Q: What does DFT-PBEsol give for a nanosheet of HfNbSe4 [P2/m] (1 monolayer)?
A: The E_vac − EF is 5.06 eV.

Q: What does DFT-PBE give for neutral Cd_{Zn} in MgCd2ZnTe4 [P1] (32-atom supercell, referenced to the pure elements)?
A: The E_form is -0.06 eV.

Task: estimate the DFT-PBEsol result for Pt_{Ni} in D019 ZrNi3 [P63/mmc] (1-in-18 replacement).
Answer: electronic density of states near the Fermi level (within about 0.4 eV) 0.356 states/eV per atom

Task: estimate the PBE+D3(BJ) result for the (11-20) surface of Sn4C3Ge [R3m] (5.7 Å film) (remark: doubtful).
Answer: E_vac − EF 4.40 eV

Q: What does DFT (LDA) give for a film, in (110) orientation, of elemental tantalum (approximately 14 Å thick, with Mo on the outermost Ta sites)?
A: The E_vac − EF is 4.72 eV.

Task: estimate the DFT (r2SCAN) result for CsK3Pt2C4 [P3m1] (remark: doubtful).
Answer: average electronic part of the relative permittivity 6.402

Q: What does DFT-PBEsol give for Si_{P} in rock-salt indium monophosphide [Fm-3m] (1-in-16 replacement) (remark: doubtful)?
A: The electronic density of states near the Fermi level (within about 0.4 eV) is 0.494 states/eV per atom.

Task: estimate the DFT-PBEsol result for a (001) slab of PtPdSe2S2 [P21/c] (8.4 Å thick film).
Answer: surface energy per unit area 0.72 J/m²

Q: What does DFT (r2SCAN) give for a (010) slab of BaSrRh4Ge4 [C2/m] (8.4 Å thick film)?
A: The E_vac − EF is 3.88 eV.

Task: estimate the DFT-PBE result for Zr4NbN5 [C2/m].
Answer: formation energy from the elements -1.61 eV per atom

Q: What does DFT-PBE give for Ga_{Hg} in wurtzite mercury(II) sulfide (1-in-18 replacement)?
A: The cell length a is 4.227 Å, the lattice constant c is 6.926 Å, the average nearest-neighbor distance at the 4-coordinate dopant site is 2.355 Å and the per-atom volume change ΔV/V0 is -0.489 %.

Task: estimate the DFT-PBE result for a nanosheet of WMoS3Se [Cm] (1 monolayer) (remark: doubtful).
Answer: ionization potential (IP) 5.76 eV

Q: What does DFT-PBE give for Si_{N} in trigermanium tetranitride [I-43d] (1-in-16 replacement)?
A: The cell length a is 7.043 Å, the average nearest-neighbor distance at the 3-coordinate dopant site is 2.159 Å and the per-atom volume change ΔV/V0 is 7.196 %.

Q: What does DFT-PBEsol give for ordered Na1.25Li0.75O [P-43m]?
A: The cell volume per atom is 12.1 Å^3/atom.

Task: estimate the SCAN result for a (010) slab of ordered Sc0.75Al0.25N [P21/m] (6.2 Å thick film) (remark: doubtful: it includes the strain energy of another functional's geometry).
Answer: surface energy per unit area 2.68 J/m²

Task: estimate the DFT-PBE result for a (001) slab of rock-salt zirconium(IV) carbide (14.1 Å thick film).
Answer: surface energy per unit area 1.58 J/m²
When ZrC (Fm-3m) is measured, the mean surface energy is 0.9 J/m².